Simulation summary

We ran r2SCAN+rVV10 on the (100) surface of Co2MnO5(OH) (Cm) and found that its surface energy is 1.44 J/m2. We ran DFT-r2SCAN on a (301) slab of BeMoO4 (I-4, No. 82) and found that its surface energy is 0.44 J/m2. When a (10-12) slab of Ni12Be5AlSi6 (P3, No. 143) (treated as non-magnetic) is calculated with DFT-r2SCAN, the surface energy is 2.17 J/m2. When the (30-32) surface of Pd2Si (P-62m) is calculated with DFT-r2SCAN, the surface energy is 1.54 J/m2. When a (102) slab of CdIn2SnAs4 (I-42m, No. 121) is calculated with r2SCAN+rVV10, the surface energy is 0.70 J/m2. When a (001) slab of K3NaAg4(NO3)4F4 (P1, No. 1) is calculated with DFT-r2SCAN, the surface energy is 0.28 J/m2. When a (100) slab of ZrO2 (C2/m, No. 12) is calculated with DFT-r2SCAN, the surface energy is 0.54 J/m2. In the lab, ZrO2 (monoclinic, P21/c) shows a mean surface energy of 2.9 J/m² (surface enthalpy, hydrated surface, averaged over facets, calorimetry on nanoparticles). We ran DFT-r2SCAN on a (1-10) slab of ZnGe2(NH3)2(CH3)2SeS3 (P1, No. 1) (remark: perhaps lowered by a distortion) and found that its surface energy is 0.14 J/m2. When a (110) slab of Mg2Ni2H (Cmce, No. 64) (treated as non-magnetic) is calculated with DFT-r2SCAN, the surface energy is 1.31 J/m2. When a (010) slab of K2CdO(O2) (Cc, No. 9) is calculated with r2SCAN+rVV10, the surface energy is 0.45 J/m2. We ran DFT-r2SCAN on a (211) slab of BaLa2Se4 (I-42d, No. 122) and found that its surface energy is 0.61 J/m2. When a (22-1) slab of Si2B11P (Cm, No. 8) is calculated with DFT-r2SCAN (remark: may be polar), the surface energy is 2.87 J/m2.